[GGA-PBEsol] Mg2Cd3S4Te [I-4m2]: calculated largest E_g near the Fermi energy = 0.855 eV, calculated HOMO-LUMO gap = 0.855 eV
[r²SCAN] FeCo4 [P-3m1]: net magnetic moment μ = 1.97 μB/atom [lab value: Fe0.2Co0.8 (alloy): saturation moment per atom 1.95 μB]
[r²SCAN] Sr2MgPt2Sn3 [Cm], (010) face, film 8.8 angstroms in thickness: vacuum work function = 3.70 eV
[GGA-PBEsol] Y5NiAu4 [P4/mmm]: volume = 21.7 Å³/atom
[HSE06] V2MoO6 [P42/mnm], (001) face, film 4.1 angstroms in thickness: electronic density of states near the Fermi level (within about 0.2 eV) = 0.291 states/eV per atom
[HSE06] CaMnCl6, neutral Ca vacancy defect (VCa) in a sheet, supercell of 32 atoms: ionization potential = 8.19 eV
[r²SCAN] IrB [Cmcm]: electronic density of states near the Fermi level (within about 0.4 eV) = 0.131 states/eV per atom
[HSE12s] PdAuSn [I4mm], (110) surface, 15.0 Å film: calculated band-gap energy = 0.00 eV
[PET-OMat-S (machine-learned potential)] Mo5Cr3N8 [P3m1]: C44 = 192.4 GPa, Poisson's ratio ν_H in the Hill approximation = 0.236
[HSE06] Ti6Si2C [P-62m]: calculated band-gap energy = 0.00 eV
[mBEEF] Hf4C3Sb [P63/mmc], neutral H interstitial defect (H(i)), supercell size: 48 atoms, reference: pure elements (remark: doubtful: it includes the strain energy of another functional's geometry): energy of formation = 0.88 eV
[SevenNet-l3i5 (machine-learned potential)] MgCd7Ga [Fmm2]: formation energy = -0.01 eV atom⁻¹